Calculated properties

With HISS, we obtain for two H sitting in one O vacancy of amorphous In-Ga-Zn oxide having In:Ga:Zn = 2:3:1 (mean of the values at the individual sites) (remark: a learned potential made the glass; not checked against measurements; in r2SCAN it would probably ionise first at some sites) a ΔE‡ of the lowest-barrier H hop among metals, defect charge 0 of 1.16 eV.
With hybrid DFT (HSE06), we obtain for H_O (one H on an O site) in amorphous In-Ga-Zn oxide with In:Ga:Zn = 2:1:3 (mean of the values at the individual sites) (remark: a learned potential made the glass; not checked against measurements; in r2SCAN it would probably ionise first at some sites) a ΔE‡ of the lowest-barrier H hop among metals, defect charge +1 of 1.75 eV and a ΔE‡ of the lowest-barrier hop from H on metal to hydroxyl, defect charge +1 of 1.29 eV.
With HSE06 (relaxed in HSE06), we obtain for an O vacancy holding two H in amorphous In-Zn oxide (In:Zn = 5:1) (mean over sites) (remark: a learned potential made the glass; not checked against measurements) a ΔE‡ of the lowest-barrier H hop among metals, defect charge 0 of 0.72 eV.
With HSE06 (relaxed in HSE06), we obtain for an interstitial H2 molecule in amorphous In-Ga oxide (In:Ga = 1:2) (mean over sites beside voids) (remark: a learned potential made the glass; not checked against measurements) a lowest one-step dissociation barrier of H2 to M–H and O–H (charge 0) of 0.71 eV and a lowest barrier for an elementary H2 migration step at charge 0 of 1.02 eV.
Calculations on oxygen vacancy (V_O) in amorphous gallium zinc oxide with Ga:Zn = 1:2 (mean of the values at the individual sites) with HISS (remark: a learned potential made the glass; not checked against measurements; in r2SCAN it would probably ionise first at most sites; a larger cell would probably lower r2SCAN's barrier at some sites) yield a lowest single-hop vacancy migration barrier, charge 0 of 1.83 eV.
With DFT (r2SCAN), we obtain for H_O in a-GaZnO (Ga:Zn = 1:5) (mean of the values at the individual sites) (remark: a learned potential made the glass; not checked against measurements) a ΔE‡ of the lowest-barrier hop from H on metal to hydroxyl, defect charge +1 of 1.28 eV and a ΔE‡ of the lowest-barrier H hop among metals, defect charge +1 of 1.46 eV.
Calculations on hydrogen interstitial (H_i) in a-In-Ga-Zn-O with In:Ga:Zn = 4:2:3 (mean of the values at the individual sites) with hybrid DFT (HSE06) (remark: a learned potential made the glass; not checked against measurements) yield a lowest single-hop barrier for proton transfer to another O, charge +1 of 0.67 eV.
With DFT (r2SCAN), we obtain for two H sitting in one O vacancy of amorphous In-Ga-Zn oxide having In:Ga:Zn = 3:2:1 (mean of the values at the individual sites) (remark: a learned potential made the glass; not checked against measurements; in r2SCAN it would probably ionise first at some sites) a ΔE‡ of the lowest-barrier H hop among metals, defect charge 0 of 0.75 eV and a min. single-hop barrier (2 metal-bound H → 1 metal-bound H + OH, charge 0) of 1.28 eV.
With DFT (r2SCAN), we obtain for an O vacancy with two H inside, in amorphous GaZnO (cation ratio Ga:Zn = 1:1) (mean of the values at the individual sites) (remark: a learned potential made the glass; not checked against measurements) a ΔE‡ of the lowest-barrier H hop among metals, defect charge 0 of 1.01 eV, a smallest single-jump barrier from two H on metal atoms to molecular H2 in the 0 charge state of 1.36 eV and a min. single-hop barrier (2 metal-bound H → 1 metal-bound H + OH, charge 0) of 1.53 eV.
Calculations on (H2)_i in low-density a-InGaZnO4 (ρ = 5.24 g cm⁻³) (mean across sites adjacent to voids) with HISS (remark: a learned potential made the glass; not checked against measurements) yield a lowest one-step dissociation barrier of H2 to M–H and O–H (charge 0) of 0.60 eV and a lowest barrier for an elementary H2 migration step at charge 0 of 0.90 eV.
With hybrid DFT (HSE06), we obtain for an O vacancy holding one H in amorphous In-Ga-Zn oxide (In:Ga:Zn = 1:1:4) (mean over sites) (remark: a learned potential made the glass; not checked against measurements; in r2SCAN it would probably ionise first at some sites) a ΔE‡ of the lowest-barrier hop from H on metal to hydroxyl, defect charge +1 of 1.37 eV and a ΔE‡ of the lowest-barrier H hop among metals, defect charge +1 of 1.83 eV.
Calculations on an O vacancy holding one H in amorphous In-Ga-Zn oxide (In:Ga:Zn = 1:1:2) (mean over 3 sites with 2 In + 2 Zn around the site) with hybrid DFT (HSE06) (remark: a learned potential made the glass; not checked against measurements) yield a ΔE‡ of the lowest-barrier H hop among metals, defect charge +1 of 2.11 eV.
With hybrid DFT (HSE06), we obtain for oxygen vacancy (V_O) in amorphous indium zinc oxide with In:Zn = 1:1 (mean of the values at the individual sites) (remark: a learned potential made the glass; not checked against measurements) a lowest single-hop vacancy migration barrier, charge +2 of 0.58 eV.
With HISS, we obtain for two H sitting in one O vacancy of amorphous In-Ga-Zn oxide having In:Ga:Zn = 1:4:1 (mean of the values at the individual sites) (remark: a learned potential made the glass; not checked against measurements) a ΔE‡ of the lowest-barrier H hop among metals, defect charge 0 of 1.00 eV, a min. single-hop barrier (2 metal-bound H → 1 metal-bound H + OH, charge 0) of 1.34 eV and a smallest single-jump barrier from two H on metal atoms to molecular H2 in the 0 charge state of 1.71 eV.
Calculations on an O vacancy with two H inside, in amorphous InZnO (cation ratio In:Zn = 1:3) (mean of the values at the individual sites) with hybrid DFT (HSE06) (remark: a learned potential made the glass; not checked against measurements) yield a ΔE‡ of the lowest-barrier H hop among metals, defect charge 0 of 0.60 eV.
Calculations on interstitial molecular H2 in amorphous Ga2O3 (mean across sites adjacent to voids) with DFT (r2SCAN) (remark: a learned potential made the glass; not checked against measurements) yield a lowest one-step dissociation barrier of H2 to M–H and O–H (charge 0) of 0.91 eV and a lowest barrier for an elementary H2 migration step at charge 0 of 1.40 eV.
Calculations on H_i in amorphous In2O3 (mean of the values at the individual sites) with DD-PBE0 (remark: a learned potential made the glass; not checked against measurements) yield a lowest single-hop barrier for proton transfer to another O, charge +1 of 0.59 eV.
Calculations on an O vacancy with two H inside, in amorphous InGaO (cation ratio In:Ga = 3:1) (mean of the values at the individual sites) with hybrid DFT (HSE06) (remark: a learned potential made the glass; not checked against measurements; only 4 of 8 sites gave a value; a larger cell would probably lower r2SCAN's barrier at most sites) yield a smallest single-jump barrier from two H on metal atoms to molecular H2 in the 0 charge state of 1.24 eV.
Calculations on hydrogen interstitial (H_i) in a-In-Ga-Zn-O with In:Ga:Zn = 2:1:2 (mean over 6 sites with 1×In + 1×Zn around each) with hybrid DFT (HSE06) (remark: a learned potential made the glass; not checked against measurements; in r2SCAN it would probably ionise first at some sites) yield a ΔE‡ of the lowest-barrier H hop among metals, defect charge -1 of 0.81 eV.
With DD-PBE0, we obtain for interstitial hydrogen in amorphous indium zinc oxide (In:Zn = 1:5) (mean of the values at the individual sites) (remark: a learned potential made the glass; not checked against measurements; only 9 of 24 sites gave a value; a larger cell would probably lower r2SCAN's barrier at most sites) a ΔE‡ of the lowest-barrier hop from H on metal to hydroxyl, defect charge -1 of 1.13 eV.
With hybrid DFT (HSE06), we obtain for two H sitting in one O vacancy of amorphous In-Ga-Zn oxide having In:Ga:Zn = 5:1:6 (mean of the values at the individual sites) (remark: a learned potential made the glass; not checked against measurements; a larger cell would probably lower r2SCAN's barrier at some sites) a min. single-hop barrier (2 metal-bound H → 1 metal-bound H + OH, charge 0) of 1.31 eV and a smallest single-jump barrier from two H on metal atoms to molecular H2 in the 0 charge state of 1.48 eV.
Calculations on interstitial H in amorphous In-Zn oxide (In:Zn = 1:2) (mean over 5 sites with 3 Zn around the hydroxyl's O) with hybrid DFT (HSE06) (remark: a learned potential made the glass; not checked against measurements) yield a lowest single-hop barrier for proton transfer to another O, charge +1 of 0.75 eV.
With HISS, we obtain for interstitial hydrogen in amorphous indium gallium oxide (In:Ga = 1:1) (mean of the values at the individual sites) (remark: a learned potential made the glass; not checked against measurements) a lowest single-hop barrier for proton transfer to another O, charge +1 of 0.81 eV.
With HISS, we obtain for hydrogen interstitial (H_i) in a-In-Ga-Zn-O with In:Ga:Zn = 5:1:3 (mean of the values at the individual sites) (remark: a learned potential made the glass; not checked against measurements; only 4 of 24 sites gave a value; in r2SCAN it would probably ionise first at some sites; a larger cell would probably lower r2SCAN's barrier at most sites) a ΔE‡ of the lowest-barrier hop from H on metal to hydroxyl, defect charge -1 of 1.19 eV.
With DFT (r2SCAN), we obtain for hydrogen interstitial (H_i) in a-In-Ga-Zn-O with In:Ga:Zn = 2:2:1 (mean of the values at the individual sites) (remark: a learned potential made the glass; not checked against measurements) a lowest single-hop barrier for proton transfer to another O, charge +1 of 0.67 eV.
With hybrid DFT (HSE06), we obtain for H_O (one H on an O site) in amorphous In-Ga-Zn oxide with In:Ga:Zn = 10:1:1 (average over 5 sites with 4 In around the site) (remark: a learned potential made the glass; not checked against measurements; in r2SCAN it would probably ionise first at some sites) a ΔE‡ of the lowest-barrier hop from H on metal to hydroxyl, defect charge +1 of 1.03 eV.
With DD-PBE0, we obtain for hydrogen interstitial (H_i) in a-In-Ga-Zn-O with In:Ga:Zn = 1:3:6 (mean of the values at the individual sites) (remark: a learned potential made the glass; not checked against measurements; in r2SCAN it would probably ionise first at some sites) a ΔE‡ of the lowest-barrier H hop among metals, defect charge -1 of 0.79 eV.
Calculations on H_O in a-InGaO (In:Ga = 1:5) (mean of the values at the individual sites) with hybrid DFT (HSE06) (remark: a learned potential made the glass; not checked against measurements) yield a ΔE‡ of the lowest-barrier H hop among metals, defect charge +1 of 1.47 eV and a ΔE‡ of the lowest-barrier hop from H on metal to hydroxyl, defect charge +1 of 1.34 eV.
With hybrid DFT (HSE06), we obtain for interstitial hydrogen in amorphous gallium zinc oxide (Ga:Zn = 5:1) (average over 9 sites with 1 Ga around the site) (remark: a learned potential made the glass; not checked against measurements) a ΔE‡ of the lowest-barrier H hop among metals, defect charge -1 of 0.86 eV.
With HISS, we obtain for interstitial H in amorphous In-Ga-Zn oxide (In:Ga:Zn = 2:1:1) (mean over sites) (remark: a learned potential made the glass; not checked against measurements; only 8 of 32 sites gave a value; in r2SCAN it would probably ionise first at some sites; a larger cell would probably lower r2SCAN's barrier at most sites) a ΔE‡ of the lowest-barrier hop from H on metal to hydroxyl, defect charge -1 of 1.35 eV.
Calculations on oxygen vacancy (V_O) in amorphous gallium zinc oxide with Ga:Zn = 2:1 (O environment 2Ga + 2Zn, 4-site mean) with hybrid DFT (HSE06) (remark: a learned potential made the glass; not checked against measurements) yield a lowest single-hop vacancy migration barrier, charge +2 of 0.64 eV.
With DD-PBE0, we obtain for two H sitting in one O vacancy of amorphous In-Ga-Zn oxide having In:Ga:Zn = 4:1:1 (mean of the values at the individual sites) (remark: a learned potential made the glass; not checked against measurements; in r2SCAN it would probably ionise first at some sites; a larger cell would probably lower r2SCAN's barrier at most sites) a smallest single-jump barrier from two H on metal atoms to molecular H2 in the 0 charge state of 1.41 eV.